At the r2SCAN+rVV10 level, the band of the torsion of OH bonded to Si (one mode per cell) at the reacting site before the step O-HfBr3* + H → O-HfBr2* + HBr (earlier: HfBr4 binds at O-H and loses Br as HBr) on hydroxylated α-cristobalite SiO2(101) (single silanols, 4.9 OH/nm²) (supercell cross-section 1.6 nm²) (remark: not checked against measurements) shows an integrated IR absorption intensity per cell, polarised along the surface normal of 0.8 km/mol.